First-principles data

GaAl2P3 (Pm), Si substituting for P (site 4 of 6), 1 in 12 | MACE-MPA-0 (machine-learned potential) | substitution energy 1.44 eV
K₃NbSe₂Te₂ (No. 42), (110) surface, d_slab = 16.2 Å | DFT (r2SCAN) | surface energy 0.20 J/m²
tetragonal MoGe₂ | DFT-PBEsol | density of states within about 0.4 eV of the Fermi level 0.253 states/eV per atom
RhPt3Zn4 (P4/mmm), Pd substituting for Pt (site 2 of 3), 8.33% Pd | OFR2 | density of states within about 0.4 eV of the Fermi level 0.263 states/eV per atom